Q: What does transition-state theory on ωB97M-V//PBE0-D3(BJ) give for the gas-phase reaction Al(NEt2)3 → AlH(NEt2)2 + EtN=CHMe (remark: not checked against measurements)?
A: The lg(k∞/s⁻¹) at T = 200 °C is -4.3, the lg(k∞/s⁻¹) at T = 300 °C is -1.2 and the lg(k∞/s⁻¹) at T = 400 °C is 0.9.

Q: What does optB88-vdW//rev-vdW-DF2 give for the reaction Al(C2H5)2Cl* → Al(C2H5)2* + Cl* on Al-terminated Al3Ti(110) (remark: this method puts whole depositions too far uphill)?
A: The reaction energy at infinite separation of the adsorbed species is 0.03 eV.

Task: estimate the harmonic transition-state theory on optB88-vdW//rev-vdW-DF2 result for the reaction Rh(C2H4)2(acac)* → Rh(C2H4)(acac)* + C2H4* on Rh(111) (acac: acetylacetonate) (remark: the same calculation in rev-vdW-DF2 missed its lab check on barriers; it probably has a faster way to split; DFT didn't follow the whole path).
Answer: log10(k_f/s⁻¹) at 200 °C 8.8, log10(k_f/s⁻¹) at 300 °C 9.6, log10(k_f/s⁻¹) at 400 °C 10.1, log10 of the site-normalized backward rate constant in s⁻¹ at unit coverages, 300 °C 6.7 and common logarithm of the reaction probability per molecule striking the surface from the gas at 300 °C 0.0

Task: estimate the DD-PBE0 result for molecular N2 at an interstitial site in a-InGaZnO4 generated with a cooling rate of 3 K/ps (mean over sites beside voids, Fermi level at the conduction band minimum, against N2 gas) (remark: a learned potential made the glass; not checked against measurements; without dispersion).
Answer: E_form, charge state 0 1.34 eV

Q: What does LAK on r²SCAN geometries give for an O atom (bonded to 2 In and 1 Ga; 2.90 Å from the defect) at an O vacancy (charge +2; the missing O was bonded to 3 In and 1 Ga; nearest metals In at 2.2 Å, In at 2.4 Å, Ga at 2.6 Å, In at 2.8 Å and In at 3.8 Å) in amorphous 4:1:1 indium-gallium-zinc oxide (remark: such values missed their lab check; a learned potential made the glass)?
A: The ¹⁷O quadrupolar coupling constant C_Q is 3.86 MHz.

Q: What does ωB97M-V//PBE0-D3(BJ) give for the gas-phase reaction Mo(SiH3)F5 → MoF5 + SiH3 (remark: not checked against measurements)?
A: The BDE at 298 K is 97.2 kJ mol⁻¹, the Δ_rG (298 K, 1 bar) is 46 kJ mol⁻¹, the Δ_rG (500 K, 1 bar) is 11 kJ mol⁻¹ and the Δ_rG (700 K, 1 bar) is -22 kJ mol⁻¹.

Task: estimate the transition-state theory with Eckart tunneling on r²SCAN-D4//ωB97X-D3(BJ) result for the gas-phase silylation HfCl4 + SiH4 → Hf(SiH3)Cl3 + HCl (remark: not checked against measurements).
Answer: base-10 logarithm of the limiting high-pressure rate constant k_∞ in cm³ molecule⁻¹ s⁻¹ at 100 °C -39.0, base-10 logarithm of the limiting high-pressure rate constant k_∞ in cm³ molecule⁻¹ s⁻¹ at 200 °C -33.2, base-10 logarithm of the limiting high-pressure rate constant k_∞ in cm³ molecule⁻¹ s⁻¹ at 300 °C -29.5 and base-10 logarithm of the limiting high-pressure rate constant k_∞ in cm³ molecule⁻¹ s⁻¹ at 400 °C -26.8

Q: What does ωB97X-D3(BJ) give for gaseous [(TaF5)2]⁻ (doublet, anion of: tantalum pentafluoride dimer)?
A: The zero-point energy is 0.599 eV.

Q: What does DD-PBE0 on HSE06 geometries give for a vacancy of C next to interstitial H in C (Fd-3m) (charge -1, spin 1, about C3v symmetry, nucleus: C with 4 C at 1.54 to 1.55 Å, 2.44 Å from the atom with the most spin, mean of 6 alike)?
A: The ¹³C Fermi contact term a is 14.1 MHz, the b(¹³C) (where A∥ = a + 2b) is 2.00 MHz and the Voronoi spin population of the atom is 0.030 electrons.

Task: estimate the ωB97M-V/SMD//B3LYP-D4 result for the cleavage of the Si–N bond of the silicon nitride cluster model Si(NH2)2(OH)-NHSiH3 by HF in aqueous solution (3 further explicit waters, etchant at 1 mol/L, associative path) (remark: this method missed its lab check).
Answer: E_el(INT3, adduct) − E_el(separated reactants) -124.7 kJ mol⁻¹, electronic energy of the fourth transition state relative to the separated reactants (Si-F forms) -88.0 kJ/mol, electronic energy of the fourth intermediate (an adduct) with respect to the isolated reactants -138.0 kJ mol⁻¹, electronic energy of the fifth transition state relative to the separated reactants (H transfer) -96.1 kJ/mol, relative electronic energy of adduct IM5 (separated reactants as zero) -104.4 kJ mol⁻¹ and electronic energy of the sixth transition state relative to the separated reactants (H transfer) -86.0 kJ/mol

Task: estimate the DD-r²SCAN result for the point defect Be_Si in diamond cubic Si (net spin 0 μB at charge 0 and 1 μB at charge -1) (remark: the spin is unsure; depends on the cell's size).
Answer: total mass-weighted distortion ΔQ (0/-1) 0.90 amu^½ Å and ΔR_max between charge states 0 and -1 0.08 Å

Q: What does r²SCAN+rVV10 give for a free-standing (011) slab of polar orthorhombic (Pca21) HfO2 with 8 cation layers (polar axis c, with 1 × (O replaced by NH) on each face per 37 Å² cell) (remark: not checked against measurements; it may have no barrier to the lower form; only metastable)?
A: The ⟨q_Bader⟩ of cations in cation layer 1 (numbered from the surface that P points to) is 2.54 e, the ⟨q_Bader⟩ of cations in cation layer 2 (numbered from the surface that P points to) is 2.64 e, the ⟨q_Bader⟩ of cations in cation layer 3 (numbered from the surface that P points to) is 2.65 e, the ⟨q_Bader⟩ of cations in cation layer 4 (numbered from the surface that P points to) is 2.65 e, the ⟨q_Bader⟩ of cations in cation layer 5 (numbered from the surface that P points to) is 2.65 e and the ⟨q_Bader⟩ of cations in cation layer 6 (numbered from the surface that P points to) is 2.64 e.

Q: What does r²SCAN+rVV10 give for Cl adsorbed on clean W(110), coverage 10.6 nm⁻² (0.85 nm² cell) (remark: from a provisional projection)?
A: The average back-bond ICOHP to W before surface modification (bonds that stay intact, surface W that receives 2 added Cl) is -2.60 eV and the mean ICOHP of remaining tungsten–tungsten back bonds after the modification at surface W attached to 2 added Cl is -2.38 eV.

Task: estimate the harmonic transition-state theory on RPBE//rev-vdW-DF2 result for the reaction Rh(acac)2* → Rh(CH3C(O)CC(CH3)O)(acac)* + H* on Al/Rh-terminated RhAl(110) (acac: acetylacetonate) (remark: the barrier may be far too high, as the path may not begin at the reactant's lowest pose).
Answer: log10(k_f/s⁻¹) at 200 °C 12.2, log10(k_f/s⁻¹) at 300 °C 12.6, log10(k_f/s⁻¹) at 400 °C 13.0 and log10 of the site-normalized backward rate constant in s⁻¹ at unit coverages, 300 °C 0.9

Task: estimate the r²SCAN+rVV10 result for initially bare Ni(100), after adsorbing 12.5 H per nm² (0.96 nm² cell) (remark: this method missed its lab check on level shifts).
Answer: work function Φ 5.09 eV and ΔWF vs. unmodified surface 0.04 eV

Task: estimate the CCSD(T)//ωB97X-D3(BJ) result for the gas-phase dissociative ionization e⁻ + SiCpF → SiF⁺ + Cp + 2 e⁻ (remark: not checked against measurements).
Answer: thermochemical threshold E_th(0 K) 10.62 eV

Task: estimate the r2SCAN result for Al on In's site with added H near the interface of amorphous Al2O3 on amorphous In3GaZn2O8 (6.6 Å into the amorphous In3GaZn2O8 from interface 1) (remark: one site in one model; shallow levels aren't counted).
Answer: stable charge state across the a-In3GaZn2O8 band gap 1 e

Q: What does r2SCAN give for hydrogen interstitial defect in amorphous In-Ga-Zn oxide of metal composition In:Ga:Zn = 2:3:1 (charge +1, as a hydroxyl whose O is bonded to Ga at 1.87 Å, Ga at 2.26 Å, In at 2.32 Å, with the next O 1.61 Å from H) (remark: a learned potential made the glass; this method's wavenumbers just missed their lab check)?
A: The harmonic ν(O-H) is 3093 cm^-1, the O–H bond distance is 0.993 Å and the Bader net charge on hydrogen is 0.62 e.

Q: What does a mean-field microkinetic model on RPBE//rev-vdW-DF2 (worse than guessing on published processes) give for thermal ALD of CoAl on Al/Co-terminated CoAl(110) from Co(Me-amd)2, then Al(CH3CH(CH2)CH3)3 (doses: 10 Pa for 2 s then 100 Pa for 10 s, with 5 s purges, Me-amd: N,N'-dimethylacetamidinate) (remark: this model missed its lab check; the model has no sink for the precursor's carbon, so any that stays limits growth; no growth of CoAl, with solid C favoured; that may be false, as this functional puts deposition too far uphill)?
A: The net number of Al atoms deposited per unit area per cycle at 100 °C is 0.00 atoms/nm² and the net number of Co atoms deposited per unit area per cycle at 100 °C is 0.00 atoms/nm².

Q: What does CCSD(T)//ωB97X-D3(BJ) give for the gas-phase dissociative ionization e⁻ + PH2(CF3) → PH2⁺ + CF3 + 2 e⁻ (remark: not checked against measurements)?
A: The thermochemical threshold E_th(0 K) is 12.86 eV.

Q: What does ωB97M-V/C-PCM//B3LYP-D4 give for the aqueous cleavage of the Si-O bond of Si(OSiH3)2(CH3)-OSiH3 (a cluster model of a low-k organosilicate) by acetic acid (3 further explicit waters, etchant at 1 mol/L, direct path with no adduct) (remark: this method missed its lab check)?
A: The G_rel of the reactant complex (RC) at 25 °C, with the infinitely separated reactants set to zero is 39.1 kJ mol⁻¹, the ΔG‡ relative to separated reactants (Si-O forming, Si-O breaking, 4 H transfers, 25 °C) is 107.6 kJ mol⁻¹ and the product-complex free energy at 25 °C, referenced to the free reactants is 57.7 kJ mol⁻¹.

Task: estimate the r2SCAN result for the polar Pca2₁ phase of ZrO2 with 3.12 cat.% Ba and compensating vacancies on 1.56% of O sites ((111) film at +3% biaxial strain, one quasi-random Zr31BaO63 cell, single domain, axis 1 the long one and 3 along the polarization as counted from fluorite) (remark: not checked against measurements).
Answer: stiffness coefficient C11 139 GPa, stiffness coefficient C22 306 GPa, stiffness coefficient C33 312 GPa, stiffness coefficient C23 78 GPa, stiffness coefficient C13 9 GPa and stiffness coefficient C12 31 GPa

Task: estimate the HSE06 result for Ge on Si's site next to a vacancy of C in 4H-SiC (P63mc) (4H polytype, charge +1, spin 1/2, on the hexagonal site of Si and the quasi-cubic site of C, about Cs symmetry, nucleus: Si with 4 C at 1.87 to 1.88 Å, 3.07 Å from the atom with the most spin) (remark: the isotropic part lacks core polarization).
Answer: ²⁹Si a_iso -13.1 MHz and ²⁹Si anisotropic hyperfine parameter b (with A∥ = a + 2b) -1.37 MHz

Task: estimate the PBE0-D3(BJ)/SMD//B3LYP-D4 with no outer waters result for the aqueous conversion of [GaCl2(OH)(H2O)2] (trigonal bipyramidal, singlet) to [GaCl2(OH)(H2O)3] (octahedral, singlet) (balanced by liquid water) (remark: not checked against measurements).
Answer: standard ΔG at 25 °C 21.8 kJ mol⁻¹

Q: What does r²SCAN+rVV10 give for Rh3/MoS2 monolayer, freestanding, with 1 in 16 top S atoms vacant (unreacted with the surface) (remark: this method missed its lab check)?
A: The energy of the heaped or upright form less the flat-lying form is 1.86 eV.

Task: estimate the ωB97M-V/SMD//B3LYP-D4 result for Zr(OH)3-OSi(OH)3(aq) (before any attack on the bond shown by the dash).
Answer: Wiberg bond index (WBI) for the Zr-O bond to the departing group 0.78, net atomic charge of the zirconium centre from intrinsic atomic orbitals 1.87 e, IAO charge on the leaving O -0.96 e, HOMO eigenvalue -11.077 eV and orbital energy of the possibly diffuse LUMO 0.472 eV

Task: estimate the ωB97M-V/SMD//B3LYP-D4 with no outer waters result for the aqueous [Zr(C5H7O2)(OH)3(H2O)] complex (distorted octahedral, singlet, ligand bound by 2 carbonyl O; ligand, in any protonation state: acetylacetonate).
Answer: lowest Wiberg bond order from Zr to the ligand's carbonyl O 0.43, highest Wiberg bond order from Zr to the ligand's carbonyl O 0.44, lowest Wiberg index between zirconium and a hydroxo ligand 0.83, highest WBI among the Zr–OH bonds 0.85 and Wiberg bond index for Zr–O(aqua) 0.26

Q: What does PBE0-D3(BJ) on r²SCAN+rVV10 geometries give for the reaction Si-Si + H2O → Si-OH + H-Si of one molecule with one Si-Si bond in amorphous SiOₓ with x = 1.75 (modelled as Si40O70) (lowest found in a search over such bonds) (remark: the same calculation in r2SCAN+rVV10 missed its lab check on reaction energies; the glass is a bond-switching model)?
A: The E(product) − E(empty glass) − E(free molecule) is -0.59 eV.

Task: estimate the HSE06 result for Cr on Al's site in YAl3N4 (Cm) (an ordered alloy, on the 2a site with 4 N neighbours at a mean 1.95 Å) (remark: less sure for a partly filled d or f shell; the host's gap may be too narrow; this method missed its lab check).
Answer: trap level E_t − E_v (+1/+3) 0.37 eV, trap depth E_c − E_t (+1/+3) 3.37 eV, trap level E_t − E_v (0/+1) 1.74 eV, trap depth E_c − E_t (0/+1) 2.00 eV, trap level E_t − E_v (-1/0) 2.76 eV and trap depth E_c − E_t (-1/0) 0.98 eV

Q: What does binary-encounter-Bethe (BEB) theory on Hartree-Fock orbitals with an ωB97M-V threshold give for gaseous NbO2(OH) (name: hydroxodioxoniobium) (remark: not checked against measurements; Hartree-Fock's electronic state may differ from DFT's)?
A: The peak electron-impact TICS is 8.51 Å² and the peak position of the electron-impact ionization cross section is 94 eV.

Q: What does rev-vdW-DF2 give for Mn(MeCp)(CO)3 adsorbed on bare Cu(111) (coverage 1.14 per nm², intact) (remark: the same calculation in r2SCAN+rVV10 missed its lab check)?
A: The E_ads (negative for stable adsorption) is -0.54 eV.

Q: What does LAK on r²SCAN geometries give for an O atom (bonded to 3 In and 1 Zn; 1.63 Å from the defect) at interstitial H (charge +1; as a hydroxyl; nearest metals In at 2.4 Å, In at 2.8 Å, Zn at 2.8 Å, In at 2.8 Å and In at 2.9 Å) in amorphous 3:1:1 indium-gallium-zinc oxide (remark: such values missed their lab check; a learned potential made the glass; the sign means little, as η is near 1)?
A: The ¹⁷O quadrupolar coupling constant C_Q is -2.91 MHz.